1. HCOOH* → HCO* + OH* over Rh(211) precovered with acetylacetonate at 1.7 nm⁻², 1.78 nm² cell, acac: acetylacetonate: harmonic transition-state theory on rev-vdW-DF2 (remark: this method missed its lab check on clean surfaces' barriers; any barrier to entering the layer is left out) log10 γ (reaction probability per gas-phase collision with the surface, no blocking by the layer, 300 °C) -0.5
2. C-type yttrium oxide, fluorine–hafnium complex (F_{O}–Hf_{Y}), charge -1, spin 1/2, on the Y site with 6 O at a mean 2.28 Å, about C1 symmetry, nucleus: Hf with 5 O at 2.05 to 2.43 Å, part of the defect, 3.96 Å from the atom with the most spin: hybrid DFT (HSE06) (remark: hardly checked against measurements for such a metal; the isotropic part lacks core polarization) smallest-magnitude principal value of the ¹⁷⁷Hf hyperfine tensor 0.28 MHz, ¹⁷⁷Hf HFC principal value Aii (second largest in magnitude) 0.45 MHz, hafnium-177 hyperfine interaction tensor eigenvalue farthest from zero 0.91 MHz
3. bare Ge(100) in the p(2×2) buckled-dimer reconstruction, C atom (bonded to H, 2 C and Mg; C-C 1.42 Å, C-Mg 2.33 Å; one of 5 alike) of intact adsorbed MgCp2, surface concentration Γ = 0.78 nm⁻²: PBEsol ΔSCF on r²SCAN+rVV10 geometries (remark: not checked against measurements; partly dissociated, with a bond stretched by over 18%) C 1s binding energy shift relative to C bonded to H, 2 C and Mg in gas-phase MgCp2 -0.83 eV
4. adsorbate-free W(110), C atom (bonded to 2 H and 2 C) of intact adsorbed Si(nPr)Cl3, surface concentration Γ = 0.88 nm⁻²: r²SCAN ΔSCF on r²SCAN+rVV10 geometries (remark: its lab check passed, but had no case like this; at best metastable, as a reacted form is lower) C 1s binding energy (referenced to the Fermi level, calibrated to one measured line) 285.22 eV